First-principles data

Calculations on the bimolecular gas-phase abstraction step SiH3 + PtCl2(CO)2 → SiH3Cl + PtCl(CO)2 with ωB97X-D3(BJ) yield a distance between the Pt and Cl atoms of the reacting bond in the first reactant of 2.28 Å, a Mayer's bond order for the reacting platinum-chlorine bond in the first-listed reactant of 0.81 and a q(Pt) (Hirshfeld, reactant 1) of 0.33 e.

With HSE06, we obtain for the (B_{Si} + C_{Si}) complex in low quartz (SiO2) (in its lowest form at each charge) (remark: the pair may not be bound; not checked against measurements) a relaxation volume in charge state -1 with the Fermi level at the valence band maximum of -53.7 Å³, a relaxation volume for q = -1, EF at the CBM of -70.5 Å³, a ∂E^f/∂ε_biax, (001) plane, tensile ε > 0, q = -1, EF = VBM of 180 meV/%, a lowest slope of formation energy vs. tensile strain among defect orientations, uniaxial stress along [100], charge -1, Fermi level at the valence band maximum of 61 meV/% and a maximum strain derivative of the defect formation energy over orientations, uniaxial tension along [100], charge state -1, Fermi level at the VBM of 116 meV/%.

Calculations on the aqueous oxidation of the Si-Sn bond of SiH2(OH)-SnH3 (a cluster model of SiGeSn) by HO2⁻ (3 further explicit waters, etchant at 1 mol/L, multistep oxidation) with ωB97M-V/C-PCM//B3LYP-D4 (remark: this method missed its lab check) yield a Gibbs energy of activation at 25 °C taken as the largest increase from the reactants or any preceding minimum of 38.6 kJ/mol and a log10 of the reaction rate per bond in 1/s from the Eyring equation at 25 °C with 1 M etchant of 6.0.

With LAK on r2SCAN geometries, we obtain for an In atom (bonded to 6 O; 3.64 Å from the defect) at interstitial H (charge -1; as H on metal; nearest metals In at 1.8 Å, In at 2.0 Å, Ga at 2.8 Å, Zn at 3.3 Å and Zn at 3.4 Å) in amorphous In-Ga-Zn oxide (In:Ga:Zn = 4:2:3) (remark: such values missed their lab check, which had only other elements; a learned potential made the glass; usually not the lowest form at this charge; includes a lasting rearrangement of the glass; the sign means little, as η is near 1) a ¹¹⁵In quadrupolar coupling constant C_Q of 131 MHz.

With HSE06-D3(BJ)//r2SCAN+rVV10, we obtain for the etch step (*Si)3SiH + HF(g) + H2O(g) → (*Si)3SiF + H2(g) + H2O(g) (HF replacing H, with H2O as the proton's relay) on Si(111) with a full layer of H, one on each top Si atom (1.15 nm² cell) (remark: r2SCAN+rVV10 missed its lab check on barriers) an intrinsic activation energy (relative to the adsorbed reactant) of 1.30 eV, a transition state energy with respect to the separated reactants of 0.67 eV and a reverse barrier height referenced to the adsorbed products of 1.79 eV.

With r²SCAN, we obtain for InAs (space group F-43m) (in tension along [100], other stresses relaxed) a strain energy at 1% tensile strain of 0.4 meV/atom, a strain energy at 2.5% tensile strain of 2.9 meV/atom, a strain energy at 5% tensile strain of 11.8 meV/atom, a strain energy at 7.5% tensile strain of 26.9 meV/atom, a strain energy at 10% tensile strain of 48.5 meV/atom and a strain energy at 12.5% tensile strain of 76.6 meV/atom.

Calculations on polar o-HfO2 with 12.5% of the cations replaced by Te (stress-free, one quasi-random Hf28Te4O64 cell, single domain, axis 1 the long one and 3 along the polarization as counted from fluorite) with LDA (remark: not checked against measurements) yield a piezoelectric strain constant d31 of -2.5 pm/V, a piezoelectric strain constant d32 of -1.5 pm/V, a piezoelectric strain constant d15 of -3.2 pm/V and a piezoelectric strain constant d24 of 6.0 pm/V.

With r²SCAN, we obtain for InAs (F-43m) with a substitutional silicon concentration of 1.1×10²¹ cm⁻³ (6.25% of the indium sublattice) (periodic array of neutral dopants, at the undoped r2SCAN+rVV10 lattice, no spin-orbit coupling) (remark: not checked against measurements) a number of delocalised electrons contributed per dopant of 1.

Calculations on Sb substituting for Mo at the unstable stacking fault for 1/2[1-11] slip on (110) in Mo (space group Im-3m) with r²SCAN (remark: not checked against measurements; the reference site may not be converged) yield a ΔE_seg (site adjacent to the fault plane, nearest position, negative = segregation favored) of -0.838 eV and a change in fault energy per 1% of sites, estimated for a dilute random solid solution of -33.4 mJ/m².

With r2SCAN+rVV10, we obtain for the reaction SiH2I2(g) → SiH2I* + I* (dissociative adsorption) at the two atoms of one dimer (bare Ge and bare Ge) on otherwise H-covered Ge(001)-2×1 (2.56 nm² cell) (remark: not checked against measurements) an adsorption energy before reaction (negative if bound) of -0.66 eV and an E(product) − E(separated reactants) of -2.16 eV.

With HSE06, we obtain for a Si dangling bond (backed by three O) with B in place of the Si near the interface of SiO2 on Si0.75Ge0.25(110) strained to Si (4.3 Å into the amorphous SiO2 from interface 2) (remark: one site in one model; shallow levels aren't counted) a lowest-energy charge state over the entire Si0.75Ge0.25 bandgap of 0.00 e.

Calculations on the gas-phase dissociative electron attachment e⁻ + n-C3F7 → C2F4⁻ + CF3 (parent molecule: heptafluoropropyl radical) with B2GP-PLYP-D3(BJ)//ωB97X-D3(BJ) (remark: not checked against measurements) yield a minimum energy thermochemically required for the reaction at 0 K of 1.79 eV.

With harmonic transition-state theory on r2SCAN+rVV10//rev-vdW-DF2, we obtain for the reaction Ru(Me-amd)* + O* → Ru(CH3NC(CH3)NCH2)* + OH* on Ru(0001) (Me-amd: N,N'-dimethylacetamidinate) (remark: the same calculation in rev-vdW-DF2 missed its lab check on barriers; the barrier may be too low, as DFT didn't follow the whole path) a base-10 logarithm of the per-site forward rate constant in s⁻¹ at 200 °C and unit coverages of -4.3, a base-10 logarithm of the per-site forward rate constant in s⁻¹ at 300 °C and unit coverages of -1.0, a base-10 logarithm of the per-site forward rate constant in s⁻¹ at 400 °C and unit coverages of 1.3 and a base-10 logarithm of the per-site reverse rate constant in s⁻¹ at 300 °C and unit coverages of 0.3.

Calculations on a Zn atom (bonded to 3 O; to 4 O without the defect; 2.76 Å from the defect) at an O vacancy holding one H (charge +1; as H on metal; the missing O was bonded to 1 In and 3 Zn; nearest metals Zn at 1.9 Å, Zn at 2.0 Å, In at 2.4 Å, Zn at 2.8 Å and Zn at 3.1 Å) in amorphous In-Zn-O with In:Zn = 1:5 with r²SCAN (remark: such values missed their lab check; a learned potential made the glass) yield a ⁶⁷Zn quadrupolar coupling constant C_Q of 47.5 MHz and an asymmetry parameter of the nuclear quadrupole interaction of 0.42.

Calculations on an O atom (bonded to 2 In and 2 Zn at 1.92 to 2.19 Å) in a-In–Ga–Zn–O with cation ratio In:Ga:Zn = 3:1:2 (defect-free, quenched sample 5) with HSE06 on r2SCAN geometries (remark: such values missed their lab check; a learned potential made the glass) yield a ¹⁷O C_Q of -2.88 MHz.

Calculations on dissociative electron attachment to gas-phase Nb(SH)2 forming SH⁻ and Nb(SH) with ωB97M-V//ωB97X-D3(BJ) (remark: not checked against measurements) yield a minimum energy thermochemically required for the reaction at 0 K of 1.43 eV.

Calculations on the point defect Au_{Mg} in periclase (MgO) (charge +1, 2 unpaired electrons, no free-carrier scattering, 1e20 defects/cm³) with HSE06 (partly with r2SCAN force constants) + T-matrix and Boltzmann transport (remark: the same calculation in r2SCAN missed its lab check on dopants that give free carriers; the defect's scattering is probably a little low; leaves out scattering by the defect's spin or reorientation) yield a mean phonon-defect scattering rate at 2 THz (force-constant perturbation only) of 0.089 ns⁻¹, a mean phonon-defect scattering rate at 3 THz (force-constant perturbation only) of 0.48 ns⁻¹, a mean phonon-defect scattering rate at 4 THz (force-constant perturbation only) of 1.6 ns⁻¹, a mean phonon-defect scattering rate at 6 THz (force-constant perturbation only) of 7.9 ns⁻¹, a mean phonon-defect scattering rate at 8 THz (force-constant perturbation only) of 33 ns⁻¹ and a mean phonon-defect scattering rate at 12 THz (force-constant perturbation only) of 150 ns⁻¹.

Calculations on a Si dangling bond (backed by three O) near the interface of SiO2 on Si(001) under 1.5% biaxial compression (3.3 Å into the amorphous SiO2 from interface 2) with r²SCAN (remark: one site in one model; shallow levels aren't counted) yield a charge state stable for all Fermi levels in the Si band gap of 0.00 e.

With scalar-relativistic r2SCAN, we obtain for an isolated pair of neutral Sc and Re atoms (lowest electronic state found, spin-unrestricted) (remark: spin-contaminated, so the true ground state's may differ) a net number of unpaired electrons at 2 Å of 2.

With HSE06, we obtain for an N vacancy near the interface of Si3N4 on the polar faces of Al0.25Ga0.75N (0.8 Å into the Al0.25Ga0.75N from interface 2, the N face, (000-1), of Al0.25Ga0.75N against Si3N4, at a site bonded to 3 Ga + 1 Si) (remark: one site in one model; one charge is only metastable; not converged with the cell's size; this method missed its lab check) a Fermi level position above the Al0.25Ga0.75N VBM where the stable charge state changes between -2 and -3 of 4.41 eV, a thermodynamic transition level (-2/-3), energy below the conduction band edge of Al0.25Ga0.75N of -0.69 eV, a (-2/-3) charge transition level above the a-Si3N4 VBM of 3.93 eV and a depth of the (-2/-3) defect level below the conduction band edge of amorphous Si3N4 of 0.52 eV.

Calculations on the gas-phase reaction P(OMe)3 → P(OMe)2 + OMe with ωB97M(2)//PBE0-D3(BJ) (remark: not checked against measurements) yield a ΔH_diss(298 K) of the bond of 390.1 kJ/mol.

Calculations on a wurtzite AlN(0001) capacitor with short-circuited Pt(111) electrodes (16 cation planes thick, fcc Pt strained to fit the film, abrupt single-domain model) with r2SCAN+rVV10 (remark: the same calculation in HSE06 missed its lab check; an electrode reconstructed) yield a φBn at the interface where P points from the electrode into the film of 3.49 eV, an electron Schottky barrier height with polarization pointing toward the interface of 3.48 eV, a hole injection barrier at the electrode from which the polarization points away of 1.44 eV and a hole barrier Φh at the interface with positive bound polarization charge of 1.45 eV.

Calculations on the gas-phase reaction of Ru(dmbd)(CO)2 with CH3CH2I yielding Ru(C2H5)(dmbd)I(CO)2 via oxidative addition (dmbd: 2,3-dimethylbutadiene) with ωB97M-V//ωB97X-D3(BJ) (remark: this method missed its lab check on transition metals' reaction enthalpies) yield an enthalpy of reaction at 298 K of -97.2 kJ/mol, a Gibbs free energy of reaction at 100 °C and 1 bar of -25.1 kJ/mol, a Gibbs free energy of reaction at 200 °C and 1 bar of -5.8 kJ/mol, a Gibbs free energy of reaction at 300 °C and 1 bar of 13.4 kJ/mol and a Gibbs free energy of reaction at 400 °C and 1 bar of 32.3 kJ/mol.

With r2SCAN+rVV10, we obtain for cerium substituted on the hafnium site at the 180° domain wall on (010) in ferroelectric Pca2_1 Hf0.5Zr0.5O2 (with the tetragonal pattern reversed and the polar layers in register, which is locally Pbca, cations ordered in planes that alternate along c, charge 0, defect at (0, 0, 0) of the non-polar parent's cell, one defect per 53 Å² of wall, wall moving with oxygen crossing the cation plane) (remark: not checked against measurements) an Eb (wall step through the defect, easier direction) of 0.796 eV, a harder-direction activation barrier for a domain-wall step across the defect of 0.853 eV, a highest overall energy barrier for domain-wall motion past the defect in the easier direction of 0.835 eV, an overall barrier to wall passage through the defect, higher-barrier direction of 0.853 eV and a clean-wall barrier for an equal wall area of 0.743 eV.

With r²SCAN, we obtain for an O atom (bonded to 1 In, 1 Ga and 2 Zn; 2.88 Å from the defect) at interstitial H (charge -1; as H on metal; nearest metals In at 1.7 Å, Zn at 2.5 Å, Ga at 2.7 Å, Ga at 2.7 Å and Ga at 3.6 Å) in amorphous InGaZnO4 (cooled at 3 K/ps) (remark: not checked against measurements; a learned potential made the glass; usually not the lowest form at this charge; includes a lasting rearrangement of the glass; without the cell's charged background, about 0.2 eV higher per unit of positive charge; with the core hole its sign may differ) an O 1s BE shift (initial state only) vs. mean O BE of the defect-free film of 0.34 eV and an O 1s binding energy shift in the initial-state approximation, relative to the same atom without the defect of -0.04 eV.

With LC-ωPBE-D3(BJ)/SMD//B3LYP-D4, we obtain for the wet-etch step in which aqueous F⁻ breaks the Hf-O bond of the HfO2 cluster model Hf(OH)3-OHf(OH)3 (1 further explicit water, etchant at 1 mol/L, a path on which the metal first binds the new group) (remark: this method missed its lab check; includes the metal's uptake of water; the metal may hold too few waters; with so few waters the separated reactants lie too high, so the etchant seems too reactive; forms with a further bridge, which can be much lower, were left out) a ΔG(separated reactants → reactant complex) at 25 °C of -31.0 kJ/mol, a Gibbs free energy of the first transition state (Hf-F bond formation) relative to the separated reactants at 25 °C of -28.0 kJ/mol, a G(first intermediate) − G(separated reactants) at 25 °C (intermediate with the bond intact and a new non-water group on the metal) of -97.6 kJ/mol, a ΔG‡(TS2, H transfer) measured from the separated reactants at 25 °C of -43.6 kJ/mol, a Gibbs energy of the 2nd intermediate with respect to the infinitely separated reactants at 25 °C (bond retained, new group other than water coordinated to the metal) of -98.8 kJ/mol and a Gibbs free energy of TS3 (Hf-O bond cleavage) relative to the separated reactants at 25 °C of -34.3 kJ/mol.

Calculations on LaPdSn (space group Pnma) (r2SCAN structure, axes b < a < c) with PBEsol yield a ρ₀λ product along a (constant mean free path approximation) of 21.4 ×10⁻¹⁶ Ω m², a resistivity–mean free path product for transport along b, constant-λ approximation of 15.7 ×10⁻¹⁶ Ω m², a resistivity–mean free path product for transport along c, constant-λ approximation of 25.2 ×10⁻¹⁶ Ω m² and a ρ×λ figure of merit (constant mean free path, from the isotropic average of the conductivity tensor) of 20.0 ×10⁻¹⁶ Ω m².

Calculations on a surface O atom (bonded to H and 2 Zn; accepting an H bond from O; 0.3 Å above the adsorbate-free surface's top heavy atom) beside reacted HBr (split into Br (on Zn) and H (on O)) on hydroxylated (0001) surface of wurtzite ZnO with 5.6 bridging OH groups per nm² (coverage 0.92 per nm²) with PBEsol ΔSCF on r2SCAN+rVV10 geometries (remark: its lab check passed, but had no case like this; the slab has an unscreened polarization field; the slab's own field lowers the top's lines by roughly 0.2 eV against the substrate's; other products may be lower) yield an O 1s core-level binding energy (CLBE, from the surface's pre-adsorption vacuum level, aligned to one measured peak) of 534.80 eV and an O 1s relative binding energy (substrate line set to zero) of 1.27 eV.

Calculations on c-Si (Fd-3m) containing 1.5×10²¹ B atoms per cm³ on lattice sites (3.12 at.%) (periodic array of neutral dopants, at the undoped r2SCAN lattice, no spin-orbit coupling) with TASK on r2SCAN geometries (remark: not checked against measurements) yield an E_VBM − EF of 0.445 eV and a depth of EF below the CB edge of 1.447 eV.

Calculations on Sn on Hf's site in monoclinic HfO2 (space group P21/c) (charge -1, spin 1/2, about C1 symmetry, nucleus: O with 3 Hf at 2.11 to 2.20 Å and 1 Sn at 2.37 Å, 2.37 Å from the atom with the most spin) with HSE06 (remark: this charge is never the stable one) yield an a_iso(¹⁷O) of -51.4 MHz, an axial component of the ¹⁷O hyperfine tensor, (A∥ − A_iso)/2 of -7.56 MHz, a ¹⁷O quadrupole coupling constant of -0.70 MHz, a nuclear quadrupole coupling asymmetry η of 0.78, a net spin within the atom's Voronoi cell of 0.062 electrons and a s-orbital spin population in the atom's PAW sphere of 0.006 electrons.

With LC-ωPBE-D3(BJ)/SMD//B3LYP-D4, we obtain for the aqueous-phase reaction of OH⁻ with SiF3-Si(SiH3)3 (Si cluster model) that breaks the Si-Si bond (3 further explicit waters, etchant at 1 mol/L, associative path) (remark: this method missed its lab check) a Gibbs free energy change from the separated reactants to the product complex at 25 °C of -156.0 kJ/mol.

Calculations on an O atom (of a hydroxyl; neighbours In at 2.24 Å (which has 6 O), In at 2.27 Å (6 O), In at 2.33 Å (6 O); H at 1.007 Å; 1.01 Å from the defect) at interstitial H (charge +1; as a hydroxyl; nearest metals Zn at 2.2 Å, In at 2.5 Å, In at 2.5 Å, Zn at 2.7 Å and In at 2.8 Å) in amorphous In-Zn-O with In:Zn = 5:1 with LAK ΔSCF on r2SCAN geometries (remark: a learned potential made the glass; without the cell's charged background, about 0.2 eV higher per unit of positive charge) yield an O 1s core-level binding energy shift relative to the O average in the defect-free film of 1.35 eV.